First-principles data

Compound, Symmetry, Theory, Volume [Å³ per atom]
Ho5PS4, I4/m, DFT (r2SCAN), 20.9
BaGaBi2, C2/c, DFT (r2SCAN), 33.5
Y4AuTe3, Cmmm, r2SCAN+rVV10, 28.5
Na6CrF12, P-1, DFT (r2SCAN), 13.6
Ta3Si2, P4/mbm, DFT (r2SCAN), 15.6
CaAs2O6, P-31m, DFT (r2SCAN), 11.5
B20 CoSi, P213, r2SCAN-L, 10.7
FePd7, I4/mmm, DFT (r2SCAN), 14.7